Compound  Space group  Case  Functional  Remark  Result
GaGeO₃  Cc  -  HSE06  -  theoretical least direct gap 2.99 eV
LiSrTaF₈  I4̄  treated as non-magnetic  r2SCAN+U  -  energy of formation -3.7 eV per atom
CaGeTe₂  R3̄m  -  r2SCAN+rVV10  -  net moment 0.0 μB per atom
perovskite dysprosium indate  -  -  r²SCAN  4f moments left out  net moment 0.0 μB per atom